{"formula": "amorphous InGaZnO4 with a low mass density of 5.24 g cm⁻³", "case": "O atom (neighbours Ga at 1.82 Å (which has 4 O), Ga at 1.85 Å (4 O), In at 2.29 Å (5 O)), non-defective cell, melt-quench realization 3, spectrum broadened by 1 eV, photon energies calibrated using the experimental ZnO peak", "xc": "r2SCAN with half a core hole", "remark": "not checked against measurements; a learned potential made the glass", "cross section at the 1st of 3 maxima in the O K-edge NEXAFS spectrum [Mb]": 0.88, "cross section at the 2nd of 3 maxima in the O K-edge NEXAFS [Mb]": 1.18, "O K-edge XAS peak height (absolute cross section, 3rd of 3 peaks) [Mb]": 0.43}